Computed values

TiTa5 (P21/m) | r²SCAN | spectral position of the reflectivity minimum: 540 nm | reflectance R(λ_dip): 36 %
orthorhombic Pd8 Sb2 Sc1 (Immm) | r²SCAN | average Bader volume of Sc: 9.9 Å3 | average Bader volume of Pd: 17.5 Å3 | average Bader volume of Sb: 17.7 Å3
triclinic Bi1 Fe1 O1 Te2 (P1) | r²SCAN | plasma frequency ωp: 0.88 eV | Fermi velocity vF (rms): 1.58 ×10⁵ m/s | resistivity–mean free path product (ρλ): 117 ×10⁻¹⁶ Ω m² | ħω_p,min: 0.52 eV | ωp,max: 1.26 eV | resistivity scaling figure of merit ρλ for the best axis: 67.1 ×10⁻¹⁶ Ω m²
triclinic C14H14N2O (P-1) | r²SCAN+rVV10 | mean Bader effective charge QB of C: 0.23 e | mean Bader effective charge QB of H: 0.05 e | mean Bader effective charge QB of O: -1.24 e | mean Bader effective charge QB of N: -1.31 e
rhombohedral Ag1 Se1 Sn1 Te1 (R-3m) | r²SCAN+rVV10 | Ag-site Vzz: 0.67 ×10²¹ V/m² | asymmetry parameter of the electric field gradient at Ag: 0.00 | Sn-site Vzz: 1.80 ×10²¹ V/m² | asymmetry parameter of the electric field gradient at Sn: 0.00 | Te-site Vzz: 3.65 ×10²¹ V/m² | asymmetry parameter of the electric field gradient at Te: 0.00
Ag6MnGeS8 (F-43m) | r²SCAN | Ag magnetic moment: -0.07 μ_B | Mn magnetic moment: 2.61 μ_B
Zn7(SO4)2(OH)10 (P-1) | HSE06 | computed Eg^dir: 5.19 eV | computed band-gap energy (incl. SOC): 5.14 eV
orthorhombic Au1 Cs1 Ga2 (Cmcm) | r²SCAN | lightness (L*): 71 | color coordinate a*: 5 | b* value: 3 | colour coordinate C* (CIELAB): 6
tetragonal O8 Sr1 Th1 V2 (I-4m2) | r²SCAN | Sr-site Vzz: 2.53 ×10²¹ V/m² | asymmetry parameter of the electric field gradient at Sr: 0.00 | Sr NQCC (absolute value): 18.7 MHz | highest ν_NQR(Sr): 3.11 MHz | Th-site Vzz: -7.48 ×10²¹ V/m² | asymmetry parameter of the electric field gradient at Th: 0.00
monoclinic Al5 Ca4 Fe1 H2 O26 Si6 (Pm) | r²SCAN+U | formation enthalpy: -3.11 eV atom⁻¹
hexagonal N3 Sb1 Sc4 (P63/mmc) | r²SCAN | Sc 3d PDOS at EF (states/eV/Sc atom): 0.52 | Sb 5s PDOS at EF (states/eV/Sb atom): 0.013 | Sb 5p PDOS at EF (states/eV/Sb atom): 0.33 | N 2p PDOS at EF (states/eV/N atom): 0.044
SrRhF5 (C2/c) | r²SCAN | nearest-neighbour Rh–F distance: 1.96 angstrom | nearest-neighbour Sr–F distance: 2.35 angstrom